First-principles data

According to DFT (r2SCAN), V4AgGaC2 (#187) has an electrons per atom (filled shells, V 3d) of 3.9, a band centre from the Fermi level (filled shells, V 3d) of -2.56 eV, an electrons per atom (filled shells, Ag 4d) of 9.8, a band centre from the Fermi level (filled shells, Ag 4d) of -5.06 eV, an electrons per atom (filled shells, Ga 4s) of 1.2 and a band centre from the Fermi level (filled shells, Ga 4s) of -6.61 eV. At the DFT (r2SCAN) level, Sr3MoO6 (#12) shows a distance to the next valence band of 0.11 eV. At the hybrid DFT (HSE06) level, Li2FeV(PO4)2(OH)2 (#2) shows a theoretical band gap of 2.65 eV. According to DFT (r2SCAN), Sr2YAu2 (#127) has a volume of 29.8 Å³ per atom. At the DFT (r2SCAN) level, Sc7Bi (#225) shows a net spin moment (with spin-orbit coupling) of 3.05 μB per formula unit. At the DFT (r2SCAN) level, MgCu3Ga3 (R-3) shows a permittivity at 633 nm (ε1) of 9.8 and a permittivity at 633 nm (ε2) of 17. According to DFT (r2SCAN), Mg2CoH5 (#129) has a mean Bader charge (Mg) of 1.67 e, a mean Bader charge (Co) of -0.43 e and a mean Bader charge (H) of -0.58 e. At the DFT (r2SCAN) level, Dy2Au2In (#127) shows a mean Bader charge (Dy) of 1.65 e, a mean Bader charge (Au) of -1.49 e and a mean Bader charge (In) of -0.32 e. At the r2SCAN+rVV10 level, PbSc2Se4 (Pnma) shows a field gradient Vzz (Pb) of 3.66 ×10²¹ V/m² and a field gradient's asymmetry (Pb) of 0.91. According to r2SCAN + SOC, Sr2Sb2O5 (#62) has a valence spin splitting of 0.00 meV, a valence spin splitting coefficient α of 0.00 eV Å, a conduction spin splitting of 0.00 meV and a conduction spin splitting coefficient α of 0.00 eV Å. At the DFT (r2SCAN) level, AgAl(SeO4)2 (#147) shows a hole mass (in the ab plane) of 5.1 m_e and a hole mass (along c) of 21 m_e. At the DFT (r2SCAN) level, ZrTiAs2 (P-3m1) shows a bulk modulus of 125 GPa. At the DFT (r2SCAN) level, LuNi2Al3 (#191) shows a colour CIELAB (L*) of 74, a colour CIELAB (a*) of -5, a colour CIELAB (b*) of 4 and a colour CIELAB (C*) of 6. According to DFT (r2SCAN), Hf3MnRh2 (#123) has a states at the Fermi level of 0.47 per eV per atom. According to r2SCAN+rVV10, CdZnTeSe (Cc) has a mean Bader basin volume (Cd) of 22.9 Å³, a mean Bader basin volume (Zn) of 15.8 Å³, a mean Bader basin volume (Te) of 40.6 Å³ and a mean Bader basin volume (Se) of 32.8 Å³. At the DFT (r2SCAN) level, ScPd3Au3 (#148) shows a states at the Fermi level per eV per atom of its element (Sc 3d) of 0.67, a states at the Fermi level per eV per atom of its element (Pd 4d) of 0.29 and a states at the Fermi level per eV per atom of its element (Au 5d) of 0.11.